First-principles data

With DFT (PBE), we obtain for BeMnO2 (P-4m2) (compare: mixture) a bandgap (GGA-PBE) of 1.73 eV.

With DFT (PBE), we obtain for WC-type molybdenum monocarbide (compare: mixture) a bandgap (GGA-PBE) of 0.00 eV. Experiment gives MoC (phase not stated) a band gap of 0 eV (a metal, no gap).

With DFT (PBE), we obtain for Na2S (P-62m) (compare: structure) a bandgap (GGA-PBE) of 1.91 eV.

With DFT (PBE), we obtain for ZrOsP (P-62m) (compare: mixture) a bandgap (GGA-PBE) of 0.00 eV. Experimentally, ZrOsP (P-62m) has a band gap of 0 eV (C22 (Fe2P type), a metal, no gap).